| formula | symmetry | system | method | remark | result |
|---|---|---|---|---|---|
| NaAuGe | Imm2 | r2SCAN structure, axes a < b < c | HSE | - | average Fermi velocity 9.43 ×10⁵ m/s |
| methylated a-SiO<sub>2</sub> (SiOCH model) with 2.8 Si-CH<sub>3</sub> and 1.4 OH per nm² | - | reaction CoCp(CO)2 → Co(C5H5)(CO)* + CO (CoCp(CO)2 = dicarbonyl(cyclopentadienyl)cobalt), cell footprint 1.45 nm² | r2SCAN+rVV10 | one patch of a glass that a learned potential made; the slab may have a lower form | QTAIM charge of the reacting O atom at the transition state -1.45 e; QTAIM charge of the reacting Co atom at the transition state 0.79 e; QTAIM charge of the reacting C atom at the transition state 0.94 e |
| one aluminum atom on an unsupported, defect-free monolayer of 1T-ZrS<sub>2</sub> | - | - | rev-vdW-DF2 on r2SCAN+rVV10 geometries | the same calculation in r2SCAN+rVV10 missed its lab check; may not be converged | E<sub>sheet</sub> + E<sub>free</sub> atom − E<sub>sheet</sub>+atom at the most stable site 2.43 eV; transition-state energy for penetration relative to the free atom 0.13 eV |
| polar o-phase (Pca21) Hf<sub>0.5</sub>Zr<sub>0.5</sub>O<sub>2</sub> (111) film with 2 layers of metal ions and vacuum on both sides | - | P<sub>s</sub> along c, interleaved Hf and Zr atomic layers, nothing adsorbed | HSE06 on r2SCAN+rVV10 geometries | this method missed its lab check; the k-mesh can miss a band edge | bulk-based ionization potential (IP) of the positive polar face 7.55 eV; ionisation potential from the bulk valence band maximum at the negatively polarised face 8.37 eV |
| sinoite (N<sub>2</sub>OSi<sub>2</sub>) | - | C<sub>N</sub> defect, chemical potentials referenced to the elemental phases | HSE | not checked against measurements | defect formation energy with E<sub>F</sub> halfway between the VBM and CBM 3.20 eV; favoured charge state with the Fermi energy at the middle of the band gap -1 e; defect formation energy at the valence band maximum (q = +1) 3.67 eV; defect formation energy at the valence band maximum (q = 0) 3.82 eV; defect formation energy at the valence band maximum (q = -1) 6.49 eV |
| amorphous Ga-Zn oxide (Ga:Zn = 1:2) | - | Ga atom (bonded to 4 O; 3.92 Å from the defect) at an O vacancy holding one H (charge -1; as H on metal; the missing O was bonded to 4 Zn; nearest metals Zn at 1.6 Å, Zn at 1.8 Å, Zn at 1.9 Å, Zn at 2.1 Å and Zn at 2.9 Å) | r²SCAN | such values missed their lab check; a learned potential made the glass; it may ionize in a larger cell; metals trap two of the electrons, and in HSE06 such forms are almost never as stable as charge +1 | ⁷¹Ga quadrupolar coupling constant C_Q 17.1 MHz; η (EFG) 0.64 |
| monoclinic HfO2 | P21/c | interstitial C, net spin 1 μB at charge -3 and 0 μB at charge -4, in a metastable form at charge -3 | r²SCAN | one charge is never the lowest (negative U); the same atoms are lower as another defect; such barriers missed their lab check, and real ones can be far lower | classical electron capture barrier at charge -3 from the configuration coordinate diagram 0.01 eV; nonradiative electron capture barrier in the Marcus approximation, charge state -3 before capture 0.01 eV |
| W (110), bare | - | reaction MoCl5 → MoCl4* + Cl* at a full inhibitor layer of trimethoxy(propyl)silane (bound by Si(nPr)(OMe)3 → SiC5H13O2* + CH2O* + ½ H2; 2.0 per nm²), cell footprint 1.48 nm² | r2SCAN+rVV10 | an unconfirmed saddle; the reference layer relaxed to a lower form | QTAIM charge of the reacting Mo atom at the transition state 0.97 e; QTAIM charge of the reacting Cl atom at the transition state -0.62 e |
| •C≡Si3 defect near the Al<sub>2</sub>O<sub>3</sub>/4H-SiC(0001) interface | - | 1.0 Å into the 4H-SiC from interface 2, the C face, (000-1), of 4H-SiC against Al2O3, total charge 0, reaction: C-H → bare C + H in a nearby bond | r2SCAN + harmonic transition-state theory | one path at one site in one model; the products have a lower arrangement; only H's modes are counted; no tunnelling; the same calculation in HSE06 missed its lab check | H/D KIE for the reverse step at 125 °C 3.4; H/D KIE for the reverse step at 400 °C 2.2 |
| 4H-CSi | #186 | O<sub>i</sub>-C<sub>i</sub> pair, 4H polytype, charge 0, on the C site with 4 Si at 1.88 to 1.90 Å, atom: Si with 1 O at 1.66 Å and 3 C at 1.84 to 1.86 Å, 1.7 Å from the defect | r²SCAN | - | Si Bader charge q (ground state) 2.84 e; Δq<sub>Bader</sub>(Si) relative to the pristine bulk 0.11 e |
| α-Al<sub>2</sub>O<sub>3</sub>(0001) (hydroxylated, bridging OH: 15.3 nm⁻²) | - | band of the O-H stretch of hydrogen-bonded OH bonded to two Al (the lower in wavenumber of 2 such; one mode per cell) at the reacting site after the step O-H* + Hf(MeCp)2Me(OMe) → O-Hf(MeCp)2(OMe)* + CH4, cell covering 1.4 square nanometres | rev-vdW-DF2 | the product may have lower forms | mean length of the bonds involved in the stretch 0.985 angstrom |
| bare (110)-oriented molybdenum surface | - | Cl atom (in Cl2Ti; bonded to Ti, and to Mo of the surface) of the adsorbed product of the step TiCl3* → TiCl2* + Cl* (earlier: TiCl4 dissociates at its bond to Cl), adsorption density 0.89 nm⁻² | PBEsol ΔSCF on r2SCAN+rVV10 geometries | not checked against measurements; the product may have lower forms | Cl 2p3/2 BE shift (after adding the work function of the surface without adsorbates, reference: Cl attached to Ti in TiCl<sub>4</sub> vapor) -2.29 eV |
| alpha-Co | - | Sc<sub>Co</sub> defect | GGA-PBEsol | the same calculation in RPBE missed its lab check | P<sub>min</sub>, lowest principal value of the elastic dipole tensor P<sub>ij</sub> (P > 0 for expansion) 9.7 eV; P<sub>2</sub>, elastic dipole tensor eigenvalue with P<sub>1</sub> ≤ P<sub>2</sub> ≤ P<sub>3</sub> (positive for expansion) 9.7 eV; largest eigenvalue of the defect force-dipole tensor (positive when the defect expands the lattice) 12.1 eV |
| single gas-phase pair of neutral Be and Fe atoms | - | lowest-energy spin-unrestricted solution found | scalar-relativistic r2SCAN | - | twice the total spin projection (2S_z) at 0.35 Å 0.00; twice the total spin projection (2S_z) at 0.4 Å 0.00; twice the total spin projection (2S_z) at 0.45 Å 0.00; twice the total spin projection (2S_z) at 0.5 Å 0.00; twice the total spin projection (2S_z) at 0.6 Å 0.00; twice the total spin projection (2S_z) at 0.7 Å 0.00 |
| electron-impact ion-pair formation from gas-phase ZnCl<sub>2</sub>(PH<sub>3</sub>) giving ZnCl(PH<sub>3</sub>)⁺ and Cl⁻ | - | - | B2GP-PLYP-D3(BJ)//ωB97X-D3(BJ) | not checked against measurements | thermochemical reaction threshold ΔE(0 K) 7.10 eV |
| a 5-atom Ag cluster on bare wurtzite ZnO(10-10) | - | lowest flat-lying form | r2SCAN+rVV10 | - | r<sub>min</sub>(Ag-Ag) within the cluster 2.70 angstrom; minimum distance to surface O atoms 2.28 angstrom; Bader charge transfer from the cluster to the support (positive when the cluster loses electrons) 0.76 e; Σm_Hirshfeld over the cluster atoms (spin only) 0.0 μ_B; cluster–substrate binding energy excluding the relaxation of the detached cluster (positive = bound) 4.50 eV |
| amorphous Si3N4 with 4.3 NH2 and 4.3 NH per nm² | - | etch step (*N)2(*NH)SiF + HF(g) → (*N)2SiF2 + *NH2 (HF breaking the Si-N back bond (to *NH), with a neighbouring group of the surface as the proton's relay), at the Si that starts bonded to F at 1.61, N at 1.70, N at 1.78 and N at 1.82 Å, whose 1.70 Å bond breaks, 1.16 nm² cell | rev-vdW-DF2//r2SCAN+rVV10 | not checked against measurements; one patch of a glass that a learned potential made; one site of one small amorphous model; the surface is metastable, as it has a lower form | adsorption energy of the pre-reaction complex (negative if exothermic) -0.66 eV |
| reaction SiC* → C* + Si* on Co/Si-terminated CoSi(100) | - | - | harmonic transition-state theory on rev-vdW-DF2 | this method missed its lab check on barriers; the surface itself rearranges | log10(k<sub>rev</sub>/s⁻¹) at 300 °C, per site at unit coverages 9.9 |
| the gas-phase protolysis SiCl(CH3)3 + HCOOH → SiCl(CH3)2(OCHO) + CH4 | - | - | ωB97X-D3(BJ) | - | entropy of reaction at 298 K and 1 bar -21.8 J/(mol K); reaction zero-point energy change ΔE<sub>ZPE</sub> -3.2 kJ/mol |
| γ-InSe | - | Cl<sub>i</sub> defect, chemical potentials referenced to the elemental phases | r2SCAN+rVV10 with HSE06 band edges | a lower state may be missing; not converged with the cell's size; not checked against measurements | defect formation energy with E<sub>F</sub> halfway between the VBM and CBM -1.23 eV; favoured charge state with the Fermi energy at the middle of the band gap 1 e |
| a-TiO<sub>2</sub> with an OH site density of 4.1 sites/nm² | - | MoCl5 adsorbed on a full inhibitor layer of ethanol (bound by EtOH + OH* → C2H5O* + H2O; 4.1 per nm²), less one molecule per cell,, cell footprint 1.46 nm² | HSE06-D3(BJ)//r2SCAN+rVV10 | not checked against measurements; one patch of a glass that a learned potential made | non-dissociative adsorption energy (negative if bound) -1.57 eV |
| gas-phase reaction cyclo[CH(SiH3)CHCHCHCH] → CpH + SiH2 | - | - | transition-state theory on r2SCAN-D4//PBE0-D3(BJ) with Lindemann falloff | the same calculation in ωB97M-V missed its lab check on main-group rates; the saddle lies below the separated products | log10 of the pressure-dependent rate constant in s⁻¹ at 300 °C and 100 Pa of N<sub>2</sub> -10.0 |
| AlN | - | Ni<sub>i</sub> defect, isotropic average, with 1e20 neutral defects per cm³ | HSE06 (partly with r2SCAN force constants) + T-matrix and Boltzmann transport | the same calculation in r2SCAN missed its lab check | κ<sub>L</sub> (300 K, boundary MFP 20 nm) 28.6 W/m·K; κ<sub>L</sub> (300 K, boundary MFP 100 nm) 59.2 W/m·K; κ<sub>L</sub> (300 K, boundary MFP 1000 nm) 96.8 W/m·K |
| gas-phase dissociative ionization e⁻ + Zn(SiMe3) → Zn + SiMe3⁺ + 2 e⁻ | - | - | CCSD(T)//ωB97X-D3(BJ) | not checked against measurements | thermochemical reaction threshold ΔE(0 K) 6.89 eV |
| decomposition of surface-bound CH<sub>2</sub>C(O)CH<sub>2</sub>O to surface-bound CH<sub>2</sub>C(CH<sub>2</sub>)O and oxygen adatom on Cu(111) | - | - | r2SCAN+rVV10//rev-vdW-DF2 | the same calculation in rev-vdW-DF2 missed its lab check | E<sub>a</sub> from the adsorbed reactant 1.13 eV |
| Au<sub>2</sub>Si<sub>2</sub>Y | #139 | orientation-averaged, single crystal, diffuse surface scattering (p = 0) | r2SCAN + spin-orbit coupling + a Boltzmann size-effect model | not checked against measurements; its bulk resistivity comes from a calculation that missed its lab check | 295 K resistivity of a 5 nm-thick film 37.6 μΩ·cm; 295 K resistivity of a 10 nm-thick film 29.1 μΩ·cm; 295 K resistivity of a 20 nm-thick film 24.7 μΩ·cm; 295 K resistivity of a 50 nm-thick film 22.1 μΩ·cm |
| the gas-phase dissociative ionization e⁻ + PhNO2 → Ph⁺ + NO2 + 2 e⁻ | - | parent molecule: nitrobenzene | PBE0-D3(BJ)//ωB97X-D3(BJ) | - | thermochemical reaction threshold ΔE(0 K) 11.28 eV |
| free-standing 2H-MoSe<sub>2</sub> monolayer with an O interstitial inside the layer | - | - | r2SCAN+rVV10 | such values missed their lab check | (+/0) donor level above the valence band -0.26 eV; (+/0) donor level below the conduction band 1.83 eV; charge-state transition energy E(+1/0) on the absolute vacuum scale -5.84 eV; (0/-) acceptor level above the valence band 1.84 eV; (0/-) acceptor level below the conduction band -0.27 eV; charge-state transition energy E(0/-1) on the absolute vacuum scale -3.74 eV |
| single gas-phase pair of neutral Ca and Lu atoms | - | screened-to-unscreened ratio of the internuclear potential, for the lowest state found | scalar-relativistic r2SCAN | not checked against measurements | φ(r = 2.2 Å) 0.000158; φ(r = 2.4 Å) 5.78e-05; φ(r = 2.6 Å) -1.34e-05; φ(r = 2.8 Å) -5.88e-05 |
| decomposition of adsorbed SiCl<sub>2</sub>I<sub>2</sub> to adsorbed SiClI<sub>2</sub> and adsorbed Cl on the silicon-terminated (10-11) face of hexagonal MoSi<sub>2</sub> | - | - | rev-vdW-DF2 | not checked against measurements; the surface itself rearranges | reaction energy E<sub>rxn</sub>, non-interacting separate adsorbates -1.18 eV |
| solid W(C12H18)(CO)3 (C12H18 has SMILES Cc1c(C)c(C)c(C)c(C)c1C) | - | molecular crystal, space group Pbca, 8 formula units per primitive cell, hypothetical packing copied from the Cr analogue | rev-vdW-DF2 | - | d<sub>avg</sub>(W–C) 2.247 angstrom; shortest intermolecular O···H distance 2.36 angstrom; shortest intermolecular C···H distance 2.77 angstrom; shortest intermolecular O···C distance 3.15 angstrom |
| an isolated pair of neutral B and Pt atoms | - | lowest electronic state found, classical scattering by the repulsive part of the potential, by centre-of-mass energy | scalar-relativistic CCSD(T) | not checked against measurements | transport cross section at 100 eV 2.52 Å²; transport cross section at 300 eV 1.53 Å²; transport cross section at 1000 eV 0.742 Å²; transport cross section at 3000 eV 0.339 Å² |